SrGdO4 (Cm) by DFT-HSE06 (remark: doubtful: the cells may be in different spin or electronic states, so their differences needn't come from the stated change; without LO-TO splitting) -> top zone-centre optical mode 1286 cm^-1
CsRbCa2P2 (P4mm) by DFT-PBEsol -> hole eff. mass (directional harmonic avg.) 0.785 m_0, Voigt–Reuss–Hill shear modulus 11.94 GPa, VRH-averaged elastic modulus E 30.83 GPa, C11 50.99 GPa, C12 7.15 GPa
Cu2InGaTe4 (I-42m), +1.5% biaxial strain in the (001) plane by DFT-r2SCAN -> unit-cell edge length a 6.233 angstrom, c-axis length 12.00 angstrom, crystal density 5.855 g cm⁻³, mean NN distance 2.629 angstrom, shortest Te–X distance (X in the first shell) 2.589 angstrom, d_max from Te to its first coordination shell 2.838 angstrom
Sn2ZnO2Cl2 (C2/m) by DFT (LDA) -> electron effective mass m* 0.44 m_0
PtNi3O6 (R3), +3% biaxial strain in the (0001) plane by PBEsol+SOC -> largest single-site spin moment (m_max) 1.299 Bohr magnetons, largest absolute orbital contribution to an atom's magnetic moment 0.095 Bohr magnetons
K3Na3SbAs2H3 (R3) by DFT-HSE06 (remark: doubtful: it includes the strain energy of another functional's geometry) -> ΔH_mix relative to KNaSbH (P3m1) and KNaAsH (P3m1) 2.764 meV/atom
IrSiGe (Pmn21) by DFT-PBEsol -> θ_D from elastic constants 362.2 K
TiAgSn (F-43m) by DFT-HSE06 (remark: not the ground state) -> minimum optical phonon frequency ω_min at the Γ point (imaginary modes negative) 173.3 cm^-1